First-principles data

adsorbed NH2 on Mo(111) by rev-vdW-DF2 → d(N_ads–Mo_surf), shortest 2.15 Å, N–H bond distance in the adsorbate 1.02 Å
(CH3)3CN adsorbed on Mo/N-terminated β-Mo2N(001) by rev-vdW-DF2 → d(N_ads–Mo_surf), shortest 2.25 Å, C–C bond length in the adsorbate 1.53 Å, C–N bond distance in the adsorbate 1.51 Å